an intermediate of the gas-phase ligand exchange TiCpCl3 + BH3 → TiHCpCl2 + BH2Cl, singlet, with both the old and the new bonds / PW6B95-D3(BJ)//ωB97X-D3(BJ) (remark: not checked against measurements) / enthalpy at 298 K relative to the separated reactants -62.4 kJ/mol